| compound | space group | case | functional | remark | result |
|---|---|---|---|---|---|
| KLiO | Cmce, No. 64 | - | r²SCAN | without LO-TO splitting | top zone-centre optical mode 677 cm⁻¹ |
| MgGa2SiN4 | I-42m | +1.5% biaxial strain in the (001) plane | HSE | - | theoretical band gap 4.1 eV |
| Fr2MgZnI6 | P-3m1 | - | PET-MAD-S 1.6 (machine-learned potential) | - | E_f -1.4 eV atom⁻¹ |
| BeMgSn2As4 | I-4, No. 82 | - | GGA-PBEsol | - | effective mass of electrons 0.06 m0 |
| MgSiO3 | Ibam, No. 72 | +3.38% shear strain between [001] and [010] | r²SCAN | - | average nearest-neighbor distance ⟨d_NN⟩ 1.682 angstrom; distance from silicon to the closest atom in its first coordination shell 1.614 angstrom; first-shell Si bond distance (max.) 1.636 angstrom |
| CsSr2O6I | R-3, No. 148 | - | LDA | - | theoretical band gap 1.8 eV |
| Ga2SeTe2 | R-3m, No. 166 | - | r2SCAN+rVV10 | doubtful: it relaxed to a cell whose proportions differ from the given one's by over 8% | E_f -0.3 eV atom⁻¹ |
| Rb2LiSb | Cmcm, No. 63 | - | r²SCAN | - | theoretical band gap 1.2 eV |
| ZrVAg | P4/nmm, No. 129 | - | PET-OMat-S (machine-learned potential) | - | K_0 100 GPa |
| Cd2PtO4 | Pbam, No. 55 | - | r2SCAN+rVV10 | - | orientationally averaged effective hole mass (harmonic average) 1.222 m0 |
| LaNiPdAs2 | I-4m2, No. 119 | - | rev-vdW-DF2 | - | theoretical band gap 0.0 eV |
| NbNi3Al4 | Pm, No. 6 | - | r²SCAN | - | density 5.873 g/cm3; average nearest-neighbor distance ⟨d_NN⟩ 2.446 angstrom; lattice parameter a 5.244 angstrom; b 3.930 angstrom; lattice parameter c 5.372 angstrom; conventional-cell β 105.7 deg |
| In3Li | Pm-3m, No. 221 | - | r2SCAN+D3(BJ)-ATM | - | ħω_p (directional average) 8.954 eV; direction-averaged resistivity scaling figure of merit (ρ_0λ) 8.859 10⁻¹⁶ Ω m² |
| TiNbMoSi | P4mm, No. 99 | - | r²SCAN | - | average volume per atom 16 A^3/atom |
| HfLi2 | P6/mmm, No. 191 | - | LDA | - | theoretical band gap 0.0 eV |
| Hf5NbPd2 | I4/mmm, No. 139 | - | HSE12 | doubtful: it relaxed to a cell whose proportions differ from the given one's by over 8% | electronic density of states near the Fermi level (within about 0.4 eV) 0.613 states/eV per atom; enthalpy of mixing ΔH_mix from the Cmmm end members Nb3Pd and Hf3Pd -27.45 meV/atom |